{"compound": "cyclo[C(CH2CH3)(SiH3)CHCHCHCH] adsorbed on Co/Si-terminated CoSi2(110)", "method": "r2SCAN+rVV10//rev-vdW-DF2", "remark": "the same calculation in rev-vdW-DF2 missed its lab check", "E_ads (negative if bound) [eV]": -1.94, "formation energy relative to CH4(g), SiH4(g) and H2(g) [eV]": 6.22}
{"compound": "bis(1-dimethylamino-2-methyl-2-propoxo)nickel adsorbed on α-cristobalite SiO2(101) with 4.9 single silanols per nm²", "system": "coverage 0.61 per nm², intact", "method": "ωB97M-V//r2SCAN+rVV10", "remark": "the same calculation in r2SCAN+rVV10 missed its lab check", "adsorption energy E_ads (negative = exothermic) [eV]": -1.86}
{"compound": "SiH4 adsorbed on fluorinated rutile SnO2(110), with 4.7 terminal F and 4.7 bridging F per nm²", "system": "coverage 0.78 per nm², intact", "method": "RPBE-D3//r2SCAN+rVV10", "remark": "not checked against measurements; depends on the slab's thickness; at best metastable, as a reacted form is lower in r2SCAN+rVV10", "adsorption energy E_ads (negative = exothermic) [eV]": -0.18}
{"compound": "SiMe3(NMe2) adsorbed on hydroxylated wurtzite ZnO(0001), with 5.6 bridging OH per nm²", "system": "coverage 0.92 per nm², intact", "method": "HSE06-D3//r2SCAN+rVV10", "remark": "not checked against measurements; the slab has an unscreened polarization field; a bond of the surface opens", "adsorption energy E_ads (negative = exothermic) [eV]": -1.02}